r2SCAN+rVV10 gives a (100)-oriented surface of Sc (scandium) in Fm3̄m, No. 225 a work function of 3.29 eV. In experiments on Sc (P63/mmc), the work function is 3.51 eV.